{"formula": "RuAl", "sg": "#221", "case": "free-standing 1.9 nm thick (110) film, 9-atomic-layer slab, ordered H adsorption on the top side at a coverage of 7.9 × 10¹⁴ atoms/cm²", "xc": "r²SCAN", "remark": "this method missed its lab check on elements' work functions", "WF (avg. of top and bottom faces) [eV]": 4.86}
{"formula": "Si(110) surface with each topmost Si atom capped by one hydrogen atom", "case": "reaction Si-H* + SiMe3(NMe2) → Si-NMe2* + SiHMe3 (SiMe3(NMe2) = (dimethylamino)trimethylsilane), 1.25 nm² supercell, gas pressure 10 Pa", "xc": "transition-state theory on optB88-vdW//r2SCAN+rVV10", "remark": "r2SCAN+rVV10 missed its lab check on sticking probabilities; with estimated vibrations", "decadic logarithm of the rate coefficient in s⁻¹ for reaction out of the adsorbed state at 250 °C": -12.8}
{"formula": "Si(001)-2x1:Cl", "case": "reaction SiH4(g) + Cl* → H* + SiH3Cl(g) (exchange with a surface group; the two bonds swap partners) at a surface Ge atom next to Si, lateral cell area of 2.36 nm²", "xc": "transition-state theory on ωB97M-V//r2SCAN+rVV10", "remark": "not checked against measurements; other bonds change too", "common logarithm of the barrier-crossing frequency per free site, in s⁻¹, from the gas at 1 Torr and 400 °C": -6.6, "common logarithm of the barrier-crossing frequency per free site, in s⁻¹, from the gas at 1 Torr and 600 °C": -4.4, "common logarithm of the barrier-crossing frequency per free site, in s⁻¹, from the gas at 1 Torr and 800 °C": -2.9, "common logarithm of the barrier-crossing frequency per free site, in s⁻¹, from the gas at 1 Torr and 1000 °C": -1.9}
{"formula": "Ru2Al3", "sg": "#139", "case": "point defect N_i, NH3/H2 atmosphere at 1 bar per gas, in the absence of compound formation", "xc": "r2SCAN+rVV10 on rescaled r2SCAN geometries", "remark": "not checked against measurements", "log₁₀ ceq (dissolved N atoms per host atom, T = 100 °C)": -11.8, "log₁₀ ceq (dissolved N atoms per host atom, T = 400 °C)": -6.2, "log₁₀ ceq (dissolved N atoms per host atom, T = 800 °C)": -3.4}
{"formula": "InP", "sg": "#216", "case": "N on P's site at the coherent twin boundary on (111), rotational twin, charge state 0", "xc": "r2SCAN (VASP)", "Bader charge of N at the site nearest the fault plane [e]": -1.3, "distance from N on the site closest to the fault plane to its nearest In neighbor [angstrom]": 2.264, "N off-site displacement (site nearest the fault plane) [angstrom]": 0.00, "net atomic charge of N from Bader analysis, far from the fault [e]": -1.3, "d_min(N–In) far from the fault [angstrom]": 2.264, "off-center displacement of N far from the fault [angstrom]": 0.00}
{"formula": "Sc_Si defect 2.5 Å beneath the Ni/Si-terminated (111) surface of NiSi", "case": "lattice parameters b < a < c", "xc": "RPBE on rescaled rev-vdW-DF2 geometries", "remark": "the same calculation in rev-vdW-DF2 missed its lab check on pure metals", "Sc_Si defect formation energy with chemical potentials from solid Sc and solid Si [eV]": -0.15, "energy change on moving the impurity to this site from an equivalent site 4.9 Å below the surface [eV]": -0.24}
{"formula": "gaseous SiMeBr3", "case": "name: tribromo(methyl)silane", "xc": "ωB97M-V//ωB97X-D3(BJ)", "Br 4p character of the orbital vacated on vertical ionization [%]": 100, "rms radius of the hole orbital for vertical ionization [angstrom]": 2.4}
{"formula": "fluorinated rutile SnO2(110) surface (4.7 terminal and 4.7 bridging F per nm²) after adsorption of 0.8 HF per nm²", "case": "A = 1.29 nm² per surface cell", "xc": "r2SCAN+rVV10", "remark": "from a provisional projection; sensitive to the slab's thickness", "average F–H ICOHP of added F bonded to 1 H [eV]": -9.25, "mean fluorine–hydrogen bond order (ICOBI) for added fluorine bound to 1 H": 0.67}
{"formula": "RuCp2 adsorbed on bare TiN(111), ending in Ti", "case": "molecular adsorbate, areal density 1.08 nm⁻²", "xc": "rev-vdW-DF2", "remark": "partly dissociated, with a bond stretched by over 18%; at best metastable, as a reacted form is lower in r2SCAN+rVV10", "min. d(Ru–Ti), adsorbate Ru to surface Ti [angstrom]": 2.59}
{"formula": "polar orthorhombic (Pca21) Hf0.5Zr0.5O2 with Nb on 12.5% of the cation sites and N on 6.25% of the anion sites", "case": "stress-free, one quasi-random Hf14Zr14Nb4O60N4 cell, uniform polarization reversal with the polar and spacer layers swapping roles", "xc": "r²SCAN", "remark": "not checked against measurements; another path to the same state is lower", "ΔEsw (switching barrier) [meV per formula unit]": 68.4}
{"formula": "RhAl", "sg": "#221", "case": "free-standing 1.16 nm diameter [100] nanowire, 24 atoms per unit cell, composition Al12Rh12, T = 300 K, transport along the wire axis", "xc": "PBEsol on rescaled r2SCAN geometries", "remark": "not checked against measurements", "ballistic conductance at E − EF = -0.2 eV [G₀]": 10.3, "ballistic conductance at E − EF = -0.1 eV [G₀]": 11.5, "ballistic conductance at E − EF = +0.1 eV [G₀]": 9.26, "ballistic conductance at E − EF = +0.2 eV [G₀]": 9.00}
{"formula": "amorphous Ta2O5 with 4.7 OH per nm², carrying the product of O-H* + Ru(EtCp)2 → O-Ru(EtCp)* + EtCpH", "case": "reaction Ru(EtCp)* + H2 → RuH* + EtCpH, 1.27 nm² cell, gas at 10 Pa", "xc": "transition-state theory on optB88-vdW//r2SCAN+rVV10", "remark": "not checked against measurements; a lower path may exist; a structure isn't fully relaxed; one patch of a glass that a learned potential made; other bonds change too; the adsorbed molecule has a nearly broken bond; the product can fall back, so it assumes a further step that takes 1 s; the saddle covers only part of the step; the slab has a lower form; with estimated vibrations", "base-10 logarithm of the per-site net rate in s⁻¹ at 150 °C, assuming no competing reactions": -16.3, "base-10 logarithm of the per-site net rate in s⁻¹ at 250 °C, assuming no competing reactions": -15.4, "base-10 logarithm of the per-site net rate in s⁻¹ at 350 °C, assuming no competing reactions": -14.8, "base-10 logarithm of the per-site net rate in s⁻¹ at 450 °C, assuming no competing reactions": -14.4}
{"formula": "ZnSe", "sg": "#216", "case": "Be on Zn's site at the intrinsic stacking fault on (111), defect charge of 0", "xc": "HSE06 on r2SCAN geometries", "remark": "not checked against measurements", "segregation energy at the site closest to the fault plane (negative = bound) [eV]": 0.016, "segregation energy at the lowest-energy site near the fault (negative = bound) [eV]": -0.002}
{"formula": "dissociative electron ionisation of an isolated TiHCl molecule giving neutral TiH, Cl⁺ and 2 outgoing electrons", "xc": "B2GP-PLYP-D3(BJ)//ωB97X-D3(BJ)", "remark": "not checked against measurements", "Eth (thermochemical, 0 K) [eV]": 17.81}
{"formula": "WC", "sg": "#187", "case": "WC-type, (10-10)[-12-10] shear, other stress components relaxed", "xc": "r²SCAN", "normal strain εn across the shear plane at γ = 21% [%]": 3.6, "normal strain εn across the shear plane at γ = 24.5% [%]": 4.6, "normal strain εn across the shear plane at γ = 28% [%]": 5.6, "normal strain εn across the shear plane at γ = 31.5% [%]": 6.5}
{"formula": "β-Si3N4", "case": "point defect Si_i, charge -1, spin 1/2, about Cs symmetry, nucleus: N with 3 Si at 1.74 to 1.76 Å, 3.07 Å from the atom with the most spin, mean of 2 alike", "xc": "r2SCAN on HSE06 geometries", "remark": "in a test radical the isotropic part was over 25% off the all-electron value", "¹⁴N isotropic hyperfine coupling constant [MHz]": 3.80, "axial part b of the ¹⁴N hyperfine interaction (A∥ = a_iso + 2b) [MHz]": 0.94}